DFT results

We ran r2SCAN on Cu₂ZnI₄ (I4̄2m) (ε = +2% along [100], all other strain components zero) and found that its mean distance to the closest neighbouring atom is 2.626 Å, its shortest I nearest-neighbour distance is 2.624 Å and its maximum first-shell I–neighbour separation r_max is 2.638 Å.
We ran HSE06 on AgCaAsS₄ (I4̄) and found that its calculated smallest valence-to-conduction band gap at the same k-point is 3.012 eV.
We ran r2SCAN on Ga3PAs2 (Pmm2) (remark: without LO-TO splitting) and found that its highest optical phonon frequency at Γ is 366 1/cm.
When TiRhGa (P6₃/mmc) is calculated with r2SCAN, the E_f is -0.79 eV atom⁻¹.